Relaxed structures from a DFT study of a 6-layer stack of WS2 in AbA BcB AbA CaC BcB CaC stacking; sites lettered from the bottom, anions in capitals

They can include metastable forms, forms that only their symmetry keeps from distorting, and reference structures, such as a clean host or a free molecule. Many lattices were held, and may come from another functional.

A free-standing sheet (12 S and 6 W atoms), relaxed in r2SCAN+rVV10:
18
Lattice="2.7482 -1.5867 0 2.7482 1.5867 0 0 0 49" pbc="T T F"
S 0 0 7.302
W 1.832 0 8.866
S 0 0 10.431
S 1.832 0 13.562
W 3.664 0 15.127
S 1.832 0 16.691
S 0 0 19.811
W 1.832 0 21.376
S 0 0 22.94
S 3.664 0 26.059
W 0 0 27.624
S 3.664 0 29.188
S 1.832 0 32.308
W 3.664 0 33.873
S 1.832 0 35.438
S 3.664 0 38.57
W 0 0 40.134
S 3.664 0 41.699

A free-standing sheet (12 S and 6 W atoms), relaxed in rev-vdW-DF2:
18
Lattice="2.7455 -1.5851 0 2.7455 1.5851 0 0 0 49" pbc="T T F"
S 0 0 7.397
W 1.83 0 8.975
S 0 0 10.555
S 1.83 0 13.607
W 3.661 0 15.186
S 1.83 0 16.765
S 0 0 19.815
W 1.83 0 21.395
S 0 0 22.974
S 3.661 0 26.025
W 0 0 27.605
S 3.661 0 29.184
S 1.83 0 32.235
W 3.661 0 33.814
S 1.83 0 35.394
S 3.661 0 38.446
W 0 0 40.025
S 3.661 0 41.603

A free-standing sheet (12 S and 6 W atoms), relaxed in optB86b-vdW:
18
Lattice="2.7439 -1.5842 0 2.7439 1.5842 0 0 0 49" pbc="T T F"
S 0 0 7.357
W 1.829 0 8.936
S 0 0 10.516
S 1.829 0 13.583
W 3.659 0 15.163
S 1.829 0 16.742
S 0 0 19.807
W 1.829 0 21.388
S 0 0 22.967
S 3.659 0 26.032
W 0 0 27.612
S 3.659 0 29.192
S 1.829 0 32.257
W 3.659 0 33.837
S 1.829 0 35.417
S 3.659 0 38.485
W 0 0 40.064
S 3.659 0 41.644

A free-standing sheet (12 S and 6 W atoms), relaxed in LDA:
18
Lattice="2.7114 -1.5654 0 2.7114 1.5654 0 0 0 49" pbc="T T F"
S 0 0 7.759
W 1.808 0 9.323
S 0 0 10.89
S 1.808 0 13.824
W 3.615 0 15.39
S 1.808 0 16.955
S 0 0 19.896
W 1.808 0 21.463
S 0 0 23.028
S 3.615 0 25.97
W 0 0 27.536
S 3.615 0 29.102
S 1.808 0 32.044
W 3.615 0 33.61
S 1.808 0 35.177
S 3.615 0 38.113
W 0 0 39.678
S 3.615 0 41.243
